Computed values

NiAl (Pm-3m), under equibiaxial tensile strain in the (100) plane, relaxed along the normal by r²SCAN (remark: past the first instability in r2SCAN) → strain along the plane normal under 8% biaxial strain -7.1 %, strain along the plane normal under 10% biaxial strain -7.9 %, strain along the plane normal under 12% biaxial strain -8.7 %, strain along the plane normal under 14% biaxial strain -9.2 %, strain along the plane normal under 16% biaxial strain -9.7 %, strain along the plane normal under 18% biaxial strain -10.1 %
InP (F-43m), ordered alloy with Ga on 1 of 8 In sites, In7GaP8 (F-43m), uncharged cell, pure shear stress on (111) along [11-2], other stresses zero by r²SCAN → strain normal to the shear plane at 42% shear strain -2.3 %
C (Fd-3m), in shear on (110) along [1-10], other stresses relaxed by r²SCAN → strain normal to the shear plane at 21% shear strain -0.3 %, strain normal to the shear plane at 24.5% shear strain -0.3 %, strain normal to the shear plane at 28% shear strain -0.5 %, strain normal to the shear plane at 31.5% shear strain -0.7 %, strain normal to the shear plane at 35% shear strain -0.9 %, strain normal to the shear plane at 38.5% shear strain -1.1 %
AlN (P63mc), B4 structure, biaxial tension with εxx = εyy and σzz = 0, z ⊥ (0001) by r²SCAN → strain along the plane normal under 0.8% biaxial strain -0.4 %, strain along the plane normal under 2% biaxial strain -1.1 %, strain along the plane normal under 4% biaxial strain -2.4 %, strain along the plane normal under 5% biaxial strain -3.3 %, strain along the plane normal under 6% biaxial strain -4.1 %, strain along the plane normal under 7% biaxial strain -5.4 %
RhAl (Pm-3m), in shear on (112) along [-1-11], other stresses relaxed by r²SCAN → strain normal to the shear plane at 21% shear strain 3.7 %, strain normal to the shear plane at 24.5% shear strain 4.1 %, strain normal to the shear plane at 28% shear strain 4.4 %, strain normal to the shear plane at 31.5% shear strain 4.5 %, strain normal to the shear plane at 35% shear strain 4.4 %, strain normal to the shear plane at 38.5% shear strain 4.3 %
Ta (Im-3m), relaxed (112)[-1-11] shear, constant hydrostatic P = 4 GPa, stress and strain measured from the pressurized state by r²SCAN (remark: past the first instability in r2SCAN) → strain normal to the shear plane at 17.5% shear strain 0.9 %, strain normal to the shear plane at 19.3% shear strain 1.0 %, strain normal to the shear plane at 21% shear strain 1.2 %, strain normal to the shear plane at 22.8% shear strain 1.4 %, strain normal to the shear plane at 24.5% shear strain 1.6 %
Fe (Im-3m), pure shear stress on the (112) plane in the [-1-11] direction by PBEsol → strain normal to the shear plane at 19% shear strain 3.3 %, strain normal to the shear plane at 21% shear strain 3.6 %, strain normal to the shear plane at 24.5% shear strain 4.0 %
Mo (Im-3m), under equibiaxial tensile strain in the (111) plane, relaxed along the normal by r²SCAN → strain along the plane normal under 0.8% biaxial strain -0.8 %, strain along the plane normal under 2% biaxial strain -1.8 %, strain along the plane normal under 4% biaxial strain -3.3 %
Si (Fd-3m), ordered alloy with Zn on 1 of 16 Si sites, Si15Zn (F-43m), uncharged cell, pure shear stress on (111) along [11-2], other stresses zero by r²SCAN → strain normal to the shear plane at 1.4% shear strain 0.0 %, strain normal to the shear plane at 3.5% shear strain 0.0 %, strain normal to the shear plane at 7% shear strain -0.1 %, strain normal to the shear plane at 10.5% shear strain -0.2 %, strain normal to the shear plane at 14% shear strain -0.3 %, strain normal to the shear plane at 17.5% shear strain -0.4 %
Ir (Fm-3m), pure shear stress on the (110) plane in the [1-10] direction by r²SCAN → strain normal to the shear plane at 1.4% shear strain 0.0 %, strain normal to the shear plane at 3.5% shear strain 0.0 %, strain normal to the shear plane at 7% shear strain 0.0 %, strain normal to the shear plane at 10.5% shear strain 0.1 %
Al2O3 (R-3c), α-Al2O3 structure type, shear plane (01-12), shear direction [01-1-1], other σij = 0 by r²SCAN → strain normal to the shear plane at 1.4% shear strain 0.0 %, strain normal to the shear plane at 3.5% shear strain 0.0 %, strain normal to the shear plane at 7% shear strain 0.1 %, strain normal to the shear plane at 10.5% shear strain 0.3 %, strain normal to the shear plane at 14% shear strain 0.6 %, strain normal to the shear plane at 17.5% shear strain 1.0 %
GaAs (F-43m), ordered alloy with Al on 1 of 4 Ga sites, neutral Ga3AlAs4 cell of symmetry P-43m, in shear on (111) along [11-2], other stresses relaxed by r²SCAN → strain normal to the shear plane at 42% shear strain -1.9 %, strain normal to the shear plane at 45.5% shear strain -2.3 %, strain normal to the shear plane at 49% shear strain -2.7 %
GaN (P63mc), ordered alloy with Al on 1 of 6 Ga sites, wurtzite structure, neutral Ga5AlN6 cell of symmetry P31m, in shear on (10-10) along [-12-10], other stresses relaxed by r²SCAN → strain normal to the shear plane at 21% shear strain 2.5 %, strain normal to the shear plane at 24.5% shear strain 3.1 %, strain normal to the shear plane at 28% shear strain 3.7 %, strain normal to the shear plane at 31.5% shear strain 4.1 %
Ge (Fd-3m), under a constant hydrostatic tension of 2 GPa, in shear on (111) along [11-2], other stresses relaxed, stress and strain counted from the hydrostatic state by r²SCAN → strain normal to the shear plane at 42% shear strain -0.6 %
RuAl (Pm-3m), in biaxial tension in (100), equal strains in the plane, free along its normal by r²SCAN (remark: run without spin, though a magnetic state lies lower at the highest stress; past the first instability in r2SCAN) → strain along the plane normal under 12% biaxial strain -7.4 %, strain along the plane normal under 14% biaxial strain -8.5 %, strain along the plane normal under 16% biaxial strain -9.5 %, strain along the plane normal under 18% biaxial strain -11.1 %
SrTiO3 (Pm-3m), cubic perovskite, (110)[1-10] shear, remaining stress components relaxed by r²SCAN (remark: in r2SCAN the structure is unstable, or nearly so, even before it's strained) → strain normal to the shear plane at 1.4% shear strain 0.0 %, strain normal to the shear plane at 3.5% shear strain 0.1 %, strain normal to the shear plane at 7% shear strain 0.5 %, strain normal to the shear plane at 10.5% shear strain 1.1 %, strain normal to the shear plane at 14% shear strain 1.9 %, strain normal to the shear plane at 17.5% shear strain 3.0 %
PtAl2 (Fm-3m), C1 fluorite lattice, fully relaxed shear along [100] on the (001) plane by r²SCAN (remark: past the first instability in r2SCAN) → strain normal to the shear plane at 9.6% shear strain -1.4 %, strain normal to the shear plane at 10.5% shear strain -1.7 %, strain normal to the shear plane at 14% shear strain -4.1 %
CoSi2 (Fm-3m), CaF2-type, (110) biaxial tension, equal in-plane strains, zero out-of-plane normal stress by r²SCAN (remark: past the first instability in r2SCAN) → strain along the plane normal under 14% biaxial strain -15.9 %, strain along the plane normal under 14.5% biaxial strain -17.2 %, strain along the plane normal under 15% biaxial strain -18.4 %, strain along the plane normal under 16% biaxial strain -20.9 %
ZnO (P63mc), wurtzite structure, in shear on (10-10) along [-12-10], other stresses relaxed by r²SCAN → strain normal to the shear plane at 1.4% shear strain 0.0 %, strain normal to the shear plane at 3.5% shear strain 0.1 %, strain normal to the shear plane at 7% shear strain 0.3 %, strain normal to the shear plane at 10.5% shear strain 0.7 %, strain normal to the shear plane at 14% shear strain 1.1 %, strain normal to the shear plane at 17.5% shear strain 1.6 %
SiC (F-43m), pure shear stress on the (111) plane in the [1-10] direction by r²SCAN → strain normal to the shear plane at 21% shear strain 0.2 %, strain normal to the shear plane at 24.5% shear strain 0.1 %, strain normal to the shear plane at 28% shear strain 0.1 %, strain normal to the shear plane at 31.5% shear strain 0.0 %, strain normal to the shear plane at 35% shear strain -0.2 %, strain normal to the shear plane at 38.5% shear strain -0.3 %
TaN (P-6m2), WC prototype, isotropic in-plane tensile strain in (0001), out-of-plane dimension relaxed by r²SCAN → strain along the plane normal under 0.8% biaxial strain -0.3 %, strain along the plane normal under 2% biaxial strain -0.7 %, strain along the plane normal under 4% biaxial strain -1.2 %, strain along the plane normal under 6% biaxial strain -1.8 %, strain along the plane normal under 8% biaxial strain -2.2 %, strain along the plane normal under 10% biaxial strain -2.6 %
Ni (Fm-3m), pure shear stress on the (110) plane in the [1-10] direction by PBEsol → strain normal to the shear plane at 1.4% shear strain 0.0 %, strain normal to the shear plane at 3.5% shear strain -0.1 %, strain normal to the shear plane at 7% shear strain -0.3 %, strain normal to the shear plane at 10.5% shear strain -0.7 %, strain normal to the shear plane at 14% shear strain -1.3 %, strain normal to the shear plane at 17.5% shear strain -2.1 %
Al3Sc (Pm-3m), L12 structure, in shear on (111) along [1-10], other stresses relaxed by r²SCAN → strain normal to the shear plane at 19.9% shear strain 3.8 %, strain normal to the shear plane at 21% shear strain 4.1 %, strain normal to the shear plane at 22.8% shear strain 4.5 %, strain normal to the shear plane at 24.5% shear strain 4.7 %
MoSi2 (I4/mmm), C11b-type structure, fully relaxed shear deformation in the (011)[100] system by r²SCAN (remark: past the first instability in r2SCAN) → strain normal to the shear plane at 17.5% shear strain 3.0 %, strain normal to the shear plane at 19.2% shear strain 3.6 %, strain normal to the shear plane at 21% shear strain 4.3 %
SiO2 (P3121), α-quartz structure, (0001)[-12-10] shear, all other stress components relaxed by r²SCAN (remark: the indices depend on the axes' setting, which may be turned 180° about c from the usual one) → strain normal to the shear plane at 1.4% shear strain 0.0 %, strain normal to the shear plane at 3.5% shear strain 0.0 %, strain normal to the shear plane at 7% shear strain -0.2 %, strain normal to the shear plane at 10.5% shear strain -0.5 %
LiTaO3 (R3c), LiNbO3-type, (0001)[-1100] shear, other stress components relaxed by r²SCAN → strain normal to the shear plane at 1.4% shear strain 0.0 %, strain normal to the shear plane at 3.5% shear strain 0.1 %, strain normal to the shear plane at 7% shear strain 0.3 %, strain normal to the shear plane at 10.5% shear strain 0.9 %, strain normal to the shear plane at 14% shear strain 1.6 %
Al (Fm-3m), pure shear stress on the (110) plane in the [001] direction by r²SCAN (remark: past the first instability in r2SCAN) → strain normal to the shear plane at 21% shear strain 1.1 %, strain normal to the shear plane at 24.5% shear strain 1.3 %, strain normal to the shear plane at 28% shear strain 1.4 %, strain normal to the shear plane at 31.5% shear strain 1.1 %, strain normal to the shear plane at 35% shear strain 0.5 %
Ga2O3 (C2/m), β-gallia-type structure, axes b < c < a, β = 104°, in shear on (100) along [00-1], other stresses relaxed by r²SCAN → strain normal to the shear plane at 1.4% shear strain 0.0 %, strain normal to the shear plane at 3.5% shear strain -0.1 %, strain normal to the shear plane at 7% shear strain -0.3 %, strain normal to the shear plane at 10.5% shear strain -0.2 %, strain normal to the shear plane at 14% shear strain 0.2 %, strain normal to the shear plane at 17.5% shear strain 0.9 %
Pd (Fm-3m), in shear on (111) along [1-10], other stresses relaxed by r²SCAN (remark: a lower, probably false magnetic state was set aside) → strain normal to the shear plane at 1.4% shear strain 0.0 %, strain normal to the shear plane at 3.5% shear strain 0.1 %, strain normal to the shear plane at 7% shear strain 0.3 %, strain normal to the shear plane at 7.9% shear strain 0.3 %, strain normal to the shear plane at 8.8% shear strain 0.3 %, strain normal to the shear plane at 10.5% shear strain 0.4 %
HfO2 (P21/c), baddeleyite cell with a < b < c and monoclinic angle 100°, strained equibiaxially in tension in (001), out-of-plane dimension free to relax by r²SCAN → strain along the plane normal under 6% biaxial strain -3.7 %
Nb (Im-3m), pure shear stress on the (123) plane in the [11-1] direction by r²SCAN → strain normal to the shear plane at 1.4% shear strain 0.5 %
Rh (Fm-3m), pure shear stress on the (110) plane in the [001] direction by r²SCAN (remark: run without spin, though a magnetic state lies lower at the highest stress) → strain normal to the shear plane at 1.4% shear strain 0.0 %, strain normal to the shear plane at 3.5% shear strain 0.0 %, strain normal to the shear plane at 7% shear strain 0.2 %, strain normal to the shear plane at 10.5% shear strain 0.5 %